Simulation summary

We ran G0W0@ωB97X-D3(BJ)//ωB97X-D3(BJ) on gaseous BiO (name: bismuth monoxide) (remark: not checked against measurements) and found that its ionization energy of occupied level 1, counted from the highest, degenerate levels grouped is 7.7 eV, its ionization energy of occupied level 2, counted from the highest, degenerate levels grouped is 10.0 eV, its ionization energy of occupied level 3, counted from the highest, degenerate levels grouped is 10.4 eV, its ionization energy of occupied level 4, counted from the highest, degenerate levels grouped is 10.6 eV, its ionization energy of occupied level 5, counted from the highest, degenerate levels grouped is 10.9 eV and its ionization energy of occupied level 6, counted from the highest, degenerate levels grouped is 11.2 eV.